{"formula": "barium bismuth oxide BaBi₂O₄", "sg": "C2/m, No. 12", "case": "F at the O position (F_O), 4i position, fractional coordinates 0.34, 0, 0.58", "xc": "HSE06", "ε(+/-) − E_v [eV]": 3.33, "E_c − ε(+/-) [eV]": 0.38}
{"formula": "SrS3", "sg": "Aea2", "case": "P on S's site, site 4a at 0 0 0.46", "xc": "r2SCAN+rVV10 with HSE06 band edges", "ε(+/0) − E_v [eV]": 0.14, "E_c − ε(+/0) [eV]": 1.89, "ε(0/-) − E_v [eV]": 0.99, "E_c − ε(0/-) [eV]": 1.03}